Simulation summary

chalcopyrite InCuS2 (space group I-42d), indium-site sodium, 1 out of 10 by HSE06 (remark: doubtful) → net magnetic moment of the simulation cell (spin only) 0.248 μ_B, largest local spin magnetic moment μ_spin 0.016 μ_B
monoclinic CrLa2O6 (space group C2/c), oxygen-site fluorine (site 3 of 3), 1 out of 24 by optB88-vdW → net magnetic moment of the simulation cell (spin only) 1 μ_B, largest local spin magnetic moment μ_spin 0.717 μ_B
YPSe4 (space group P-1), Cl substituting for Se (site 1 of 4), 1 in 16 by r2SCAN+D3(BJ) → net magnetic moment of the simulation cell (spin only) 1 μ_B, largest local spin magnetic moment μ_spin 0.249 μ_B
orthorhombic Pb3O4 (space group Pbam), oxygen-site phosphorus (3-fold site), 1 out of 16 by GGA-PBEsol (remark: doubtful) → net magnetic moment of the simulation cell (spin only) 0.373 μ_B, largest local spin magnetic moment μ_spin 0.105 μ_B
beta-NiB4O7, boron-site germanium (site 2 of 2), with 12.5% germanium by TASK → net magnetic moment of the simulation cell (spin only) 3 μ_B, largest local spin magnetic moment μ_spin 1.427 μ_B
trigonal PtSnS4 (space group P-3m1), neutral tin self-interstitial, simulation box of 36 atoms by LDA → net magnetic moment of the simulation cell (spin only) 0.001 μ_B, largest local spin magnetic moment μ_spin 0.000 μ_B
kieserite-type H2MnSeO5, manganese-site copper, 1 out of 4 by GGA-PBEsol (remark: not the ground state) → net magnetic moment of the simulation cell (spin only) 14 μ_B, largest local spin magnetic moment μ_spin 4.073 μ_B
scheelite LuPO4, neutral lutetium-site vacancy, simulation box of 24 atoms by r2SCAN+D3(BJ) → net magnetic moment of the simulation cell (spin only) 3 μ_B, largest local spin magnetic moment μ_spin 0.360 μ_B
tetragonal Co8Nb2TaTi (space group P-4m2), niobium-site tungsten, 1 out of 4 by GGA-PBEsol (remark: doubtful) → net magnetic moment of the simulation cell (spin only) 4.128 μ_B
monoclinic TiS3 (space group P2_1/m), sulfur-site germanium (site 2 of 3), 1 out of 24 by LDA → net magnetic moment of the simulation cell (spin only) 0.003 μ_B, largest local spin magnetic moment μ_spin 0.001 μ_B
Sr3CaFe4O12 (space group Amm2), neutral Sr vacancy (site 3 of 3), 40-atom cell by r2SCAN+rVV10 (remark: doubtful) → net magnetic moment of the simulation cell (spin only) 30.56 μ_B
HP-clinoenstatite MgSiO3, silicon-site iron, with 12.5% iron by r2SCAN+rVV10 → net magnetic moment of the simulation cell (spin only) 4 μ_B, largest local spin magnetic moment μ_spin 3.038 μ_B